At the rVV10 level, a neutral Os vacancy in OsClBr3 [Cc] (30-atom cell) shows a total magnetization of the cell of 11.93 μB and a maximum site-projected spin moment of 1.480 μB.
According to r2SCAN+D3(BJ), a Ti_Bi center in BiYLi2Te4 [P2/m, no. 10] (1 of 4 replaced) has a total magnetization of the cell of 1 μB and a maximum site-projected spin moment of 0.990 μB.
According to r2SCAN, a v_V[0] center in Mg2V2O7 (magnesium pyrovanadate) [C2/c, no. 15] (periodic cell with 44 atoms) has a total magnetization of the cell of 1 μB and a maximum site-projected spin moment of 0.349 μB.
At the r2SCAN level, a V_Cl[0] center (site 1 of 2) in In2YRbCl6 [R3, no. 146] (periodic cell with 30 atoms) shows a total magnetization of the cell of 1 μB and a maximum site-projected spin moment of 0.149 μB.
At the HSE06 level, a neutral Nb vacancy (site 4 of 5) in Nb14WFe [P4/mmm] (32-atom cell) (remark: doubtful) shows a total magnetization of the cell of 2.156 μB.
At the PBEsol+SOC level, a V_Sn[0] center in Sn2CdMg3O8 [C2/m, no. 12] (periodic cell with 28 atoms) shows a total magnetization of the cell of 3.996 μB, a maximum site-projected spin moment of 0.597 μB and a magnitude of the largest atomic orbital magnetic moment of 0.016 μB.
At the PBEsol level, an In_Nb[0] center in InNbO4 (indium niobate) [Pnc2, no. 30] (periodic cell with 24 atoms) shows a total magnetization of the cell of 2 μB and a maximum site-projected spin moment of 0.351 μB.
According to r2SCAN, a Ba_Rb center in RbBS3 [P21/c, no. 14] (1 of 8 replaced) has a total magnetization of the cell of 1 μB and a maximum site-projected spin moment of 0.270 μB.
According to PBEsol, a Ni_Co center in olivine-type cobalt(III) phosphate (doped with 12.5% nickel) (remark: not the ground state; doubtful: the cell isn't fully relaxed) has a total magnetization of the cell of 26.71 μB and a maximum site-projected spin moment of 2.861 μB.
At the r2SCAN level, Cd substituting for Ga (site 3 of 3) in ScCu4Ga3O8 [P2/m] (1 in 6) shows a total magnetization of the cell of 1 μB and a maximum site-projected spin moment of 0.127 μB.
According to r2SCAN, a P_Se center (site 2 of 3) in GaMnLa3Se7 [P63, no. 173] (1 of 28 replaced) (remark: not the ground state) has a total magnetization of the cell of 19 μB and a maximum site-projected spin moment of 4.438 μB.
According to r2SCAN+rVV10, a V_Mg[0] center (5-fold site) in Mg3BN3 (magnesium boron nitride) [P4/mmm, no. 123] (periodic cell with 56 atoms) has a total magnetization of the cell of 2 μB and a maximum site-projected spin moment of 0.393 μB.
According to r2SCAN, an Y_Zr center (site 1 of 2) in Zr3HfO8 [P-4m2, no. 115] (doped with 16.7% yttrium) has a total magnetization of the cell of 0.995 μB and a maximum site-projected spin moment of 0.105 μB.
At the r2SCAN level, a vanadium-for-Si substitution (site 1 of 3) in GeSi5C5Sn [P3, no. 143] (1 of 15 replaced) shows a total magnetization of the cell of 1 μB and a maximum site-projected spin moment of 0.861 μB.
At the r2SCAN+rVV10 level, Ru substituting for Fe in Sr2FeO3F [I4mm] (1 in 4) shows a total magnetization of the cell of 4 μB and a maximum site-projected spin moment of 3.795 μB.
At the PBEsol level, Bi substituting for Zr in MgZrF6 [Fm-3m] (1 in 4) shows a total magnetization of the cell of 1 μB and a maximum site-projected spin moment of 0.183 μB.